DFT results

Task: estimate the DFT-HSE06 result for a Na dopant on a Ga site (Na_Ga) in β-Ga2O3 (on Ga bonded to 6 O at 2.00 Å on average, magnetization 1 μB per cell at charge +1 and 0 μB per cell at charge 0).
Answer: generalised configuration coordinate offset ΔQ between the +1 and 0 charge states 2.81 amu^½ Å and maximum displacement of any atom between the q = +1 and q = 0 geometries 0.21 Å

Task: estimate the HISS result for Mo on Al's site in wurtzite AlN (space group P63mc) (net spin 0 μB at charge +3 and 1 μB at charge +2).
Answer: generalised configuration coordinate offset ΔQ between the +3 and +2 charge states 1.17 amu^½ Å and maximum displacement of any atom between the q = +3 and q = +2 geometries 0.08 Å

Q: What does HISS give for Ca on Ga's site next to P on N's site in wurtzite GaN (space group P63mc) (net spin 1 μB at charge 0 and 0 μB at charge -1) (remark: the pair isn't bound at some charges)?
A: The generalised configuration coordinate offset ΔQ between the 0 and -1 charge states is 2.17 amu^½ Å and the maximum displacement of any atom between the q = 0 and q = -1 geometries is 0.18 Å.

Task: estimate the DFT-r2SCAN result for interstitial H next to interstitial O in 4H-SiC (space group P63mc) (net spin 1 μB at charge 0 and 0 μB at charge -1, in a metastable form at charge 0) (remark: one charge is never the lowest (negative U)).
Answer: generalised configuration coordinate offset ΔQ between the 0 and -1 charge states 0.74 amu^½ Å and maximum displacement of any atom between the q = 0 and q = -1 geometries 0.21 Å

Task: estimate the HISS result for a N interstitial (N_i) in bixbyite In2O3 (space group Ia-3, No. 206) (spin state with total moment 1 μB for defect charge +2 and 2 μB for defect charge +1).
Answer: generalised configuration coordinate offset ΔQ between the +2 and +1 charge states 7.88 amu^½ Å and maximum displacement of any atom between the q = +2 and q = +1 geometries 1.07 Å

Q: What does DFT-r2SCAN give for Tc on Ga's site in zinc-blende GaAs (space group F-43m) (net spin 1 μB at charge +1 and 0 μB at charge 0)?
A: The generalised configuration coordinate offset ΔQ between the +1 and 0 charge states is 0.97 amu^½ Å and the maximum displacement of any atom between the q = +1 and q = 0 geometries is 0.03 Å.

Task: estimate the HISS result for a pair made of a F interstitial and a Hf dopant on an In site (F_i–Hf_In) in indium gallium zinc oxide (InGaZnO4) (space group P2/m, No. 10) (cation-ordered structure, In site coordinated by 6 O, average distance 2.19 Å, total magnetic moment 1 μB for q = +1 and 0 μB for q = 0, metastable configuration for q = +1).
Answer: generalised configuration coordinate offset ΔQ between the +1 and 0 charge states 8.55 amu^½ Å and maximum displacement of any atom between the q = +1 and q = 0 geometries 0.89 Å

Q: What does DD-r²SCAN give for Sc on Al's site in alpha-Al2O3 (space group R-3c) (net spin 1 μB at charge +1 and 0 μB at charge 0)?
A: The generalised configuration coordinate offset ΔQ between the +1 and 0 charge states is 1.99 amu^½ Å and the maximum displacement of any atom between the q = +1 and q = 0 geometries is 0.24 Å.

Q: What does DD-r²SCAN give for a B interstitial (B_i) in quartz (SiO2) (space group P3_221, No. 154) (N↑ − N↓ equivalent to 0 μB at q = +1 and 1 μB at q = 0, higher-lying local minimum at q = +1) (remark: one charge is never the lowest (negative U))?
A: The generalised configuration coordinate offset ΔQ between the +1 and 0 charge states is 3.68 amu^½ Å and the maximum displacement of any atom between the q = +1 and q = 0 geometries is 0.48 Å.

Task: estimate the HISS result for a pair made of a H interstitial and the O vacancy (H_i–V_O) in baddeleyite-type HfO2 (on O bonded to 4 Hf at 2.20 Å on average, magnetization 0 μB per cell at charge -1 and 1 μB per cell at charge -2).
Answer: generalised configuration coordinate offset ΔQ between the -1 and -2 charge states 2.27 amu^½ Å and maximum displacement of any atom between the q = -1 and q = -2 geometries 0.11 Å

Task: estimate the DFT-r2SCAN result for a Sb dopant on an Y site (Sb_Y) in C-type Y2O3 (on Y bonded to 6 O at 2.28 Å on average, magnetization 1 μB per cell at charge +1 and 0 μB per cell at charge 0) (remark: one charge is never the lowest (negative U)).
Answer: generalised configuration coordinate offset ΔQ between the +1 and 0 charge states 2.80 amu^½ Å and maximum displacement of any atom between the q = +1 and q = 0 geometries 0.33 Å

Task: estimate the DFT-r2SCAN result for a Ni dopant on a Zr site (Ni_Zr) in baddeleyite (ZrO2) (spin state with total moment 1 μB for defect charge +1 and 2 μB for defect charge 0) (remark: the same atoms are lower as another defect; the spin is unsure).
Answer: generalised configuration coordinate offset ΔQ between the +1 and 0 charge states 1.74 amu^½ Å and maximum displacement of any atom between the q = +1 and q = 0 geometries 0.22 Å

Task: estimate the DD-r²SCAN result for a Cu dopant on a Ge site (Cu_Ge) in rutile GeO2 (spin state with total moment 4 μB for defect charge +1 and 3 μB for defect charge 0).
Answer: generalised configuration coordinate offset ΔQ between the +1 and 0 charge states 2.32 amu^½ Å and maximum displacement of any atom between the q = +1 and q = 0 geometries 0.19 Å

Task: estimate the DFT-HSE06 result for an Ag dopant on a Zn site (Ag_Zn) in zinc-blende ZnS (spin state with total moment 1 μB for defect charge 0 and 0 μB for defect charge -1).
Answer: generalised configuration coordinate offset ΔQ between the 0 and -1 charge states 2.07 amu^½ Å and maximum displacement of any atom between the q = 0 and q = -1 geometries 0.09 Å

Q: What does DFT-HSE06 give for an N vacancy near the interface of Si3N4 on the polar faces of Al0.25Ga0.75N (1.4 Å into the Al0.25Ga0.75N from interface 1, the metal face, (0001), of Al0.25Ga0.75N against Si3N4, at a site bonded to 4 Ga) (remark: one site in one model; this method missed its lab check)?
A: The mass-weighted structural difference between the equilibrium geometries in charge states +3 and +1 is 7.9 amu^½ Å.

Q: What does DFT-HSE06 give for Ga substituting for Hf near the a-HfO2/a-In3GaZn2O8 interface (z = 0.1 Å into a-In3GaZn2O8 (z = 0 at interface 1), bonding neighbors: 6 O) (remark: one site in one model; the glass itself may hold the carrier; involves a charge at which the stack's own anions bond to each other; this method missed its lab check; includes rebonding)?
A: The mass-weighted structural difference between the equilibrium geometries in charge states +1 and -1 is 12.2 amu^½ Å.